Simulation summary

## m-hafnium oxide, C–vacancy complex (C_O–V_O), charge +1, spin 1/2, on the O site with 4 Hf at a mean 2.20 Å and the O site with 3 Hf at a mean 2.08 Å, about C1 symmetry, nucleus: O with 4 Hf at 2.13 to 2.31 Å, 2.65 Å from the atom with the most spin
DD-PBE0 on HSE06 geometries results
remark: this charge is never the stable one; the sign means little, as η is near 1
oxygen-17 quadrupole coupling constant (QCC): -0.93 MHz

## low quartz (silica), F–Sn complex (F_O–Sn_Si), charge 0, spin 1/2, about C1 symmetry, nucleus: O with 1 Si at 1.61 Å and 1 Sn at 1.96 Å, 1.96 Å from the atom with the most spin
r2SCAN on HSE06 geometries results
oxygen-17 quadrupole coupling constant (QCC): -4.30 MHz
N↑ − N↓ in the atom's Voronoi cell: 0.114 electrons

## α-alumina, As atom occupying an Al lattice site (As_Al), charge -3, spin 1/2, about C1 symmetry, nucleus: O with 3 Al at 1.77 to 1.84 Å, 2.35 Å from the atom with the most spin
r2SCAN on HSE06 geometries results
remark: this charge is never the stable one
oxygen-17 quadrupole coupling constant (QCC): 3.37 MHz
N↑ − N↓ in the atom's Voronoi cell: 0.104 electrons

## β-gallium oxide in C2/m, No. 12, Ga-site vacancy (V_Ga), charge -2, spin 1/2, on the Ga site with 4 O at a mean 1.84 Å, about Cs symmetry, nucleus: O with 2 Ga at 1.98 Å, with the most spin
r2SCAN on HSE06 geometries results
remark: the state is in doubt
oxygen-17 quadrupole coupling constant (QCC): -13.9 MHz
N↑ − N↓ in the atom's Voronoi cell: 0.890 electrons

## IGZO in P2/m, No. 10, Cr atom occupying a Ga lattice site (Cr_Ga), Ga and Zn ordered in rows, charge +1, spin 1, about Cs symmetry, nucleus: O with 1 Cr at 1.75 Å and 2 Zn at 2.04 Å, 1.75 Å from the atom with the most spin
r2SCAN on HSE06 geometries results
oxygen-17 quadrupole coupling constant (QCC): 5.39 MHz
N↑ − N↓ in the atom's Voronoi cell: 0.003 electrons

## monoclinic zirconia, Fe atom occupying a Zr lattice site (Fe_Zr), charge -1, spin 5/2, about C1 symmetry, nucleus: O with 2 Zr at 2.03 to 2.04 Å and 1 Fe at 2.05 Å, 2.05 Å from the atom with the most spin
r2SCAN on HSE06 geometries results
oxygen-17 quadrupole coupling constant (QCC): -1.12 MHz
N↑ − N↓ in the atom's Voronoi cell: 0.133 electrons

## HfSiO4 in I41/amd, B on Si's site, charge +1, spin 1, about C2v symmetry, nucleus: O with 1 B at 1.55 Å and 2 Hf at 2.32 to 2.46 Å, with the most spin, mean of 2 alike
r2SCAN on HSE06 geometries results
remark: a lower, rearranged state exists
oxygen-17 quadrupole coupling constant (QCC): -11.3 MHz
N↑ − N↓ in the atom's Voronoi cell: 0.753 electrons

## HfZrO4 in Pc, N on O's site, polar orthorhombic phase, Hf and Zr in alternate (001) planes, charge 0, spin 1/2, on the O site with 2 Hf and 1 Zr at a mean 2.11 Å, about C1 symmetry, nucleus: O with 2 Hf at 2.13 to 2.26 Å and 2 Zr at 2.13 to 2.28 Å, 2.84 Å from the atom with the most spin
r2SCAN on HSE06 geometries results
remark: this charge is never the stable one
oxygen-17 quadrupole coupling constant (QCC): -1.22 MHz
N↑ − N↓ in the atom's Voronoi cell: 0.025 electrons

## bixbyite yttrium oxide, Y-site vacancy (V_Y), charge +2, spin 3/2, on the Y site with 6 O at a mean 2.28 Å, about C2 symmetry, nucleus: O with 1 O at 1.32 Å and 2 Y at 2.57 to 2.62 Å, 3.67 Å from the atom with the most spin, mean of 2 alike
r2SCAN on HSE06 geometries results
remark: the state is in doubt; the ground state is unsure; the sign means little, as η is near 1
oxygen-17 quadrupole coupling constant (QCC): 14.7 MHz

## bixbyite indium oxide in Ia-3, No. 206, N–F complex (N_O–Fᵢ), charge -1, spin 1/2, about C1 symmetry, nucleus: O with 4 In at 2.17 to 2.21 Å, 2.8 Å from the atom with the most spin
r2SCAN on HSE06 geometries results
remark: a lower, rearranged state exists
oxygen-17 quadrupole coupling constant (QCC): 0.86 MHz
N↑ − N↓ in the atom's Voronoi cell: 0.043 electrons

## wurtzite ZnO in P63mc, Cu on Zn's site next to N on O's site, charge +2, spin 1, about Cs symmetry, nucleus: O with 4 Zn at 1.92 to 2.02 Å, 3.93 Å from the atom with the most spin
HSE results
oxygen-17 quadrupole coupling constant (QCC): -0.47 MHz
η_EFG: 0.28
N↑ − N↓ in the atom's Voronoi cell: 0.000 electrons

## rutile germanium dioxide in P4₂/mnm, No. 136, F–vacancy complex (F_O–V_Ge), charge -2, spin 1/2, about Cs symmetry, nucleus: O with 2 Ge at 1.77 to 1.78 Å, 2.79 Å from the atom with the most spin, mean of 2 alike
DD-PBE0 on HSE06 geometries results
remark: the sign means little, as η is near 1
oxygen-17 quadrupole coupling constant (QCC): -6.91 MHz

## rutile TiO2 in P42/mnm, Fe on Ti's site, charge -2, spin 2, about D2h symmetry, nucleus: O with 2 Ti at 1.86 Å and 1 Fe at 2.10 Å, 2.1 Å from the atom with the most spin, mean of 4 alike
r2SCAN on HSE06 geometries results
oxygen-17 quadrupole coupling constant (QCC): 1.11 MHz
N↑ − N↓ in the atom's Voronoi cell: 0.044 electrons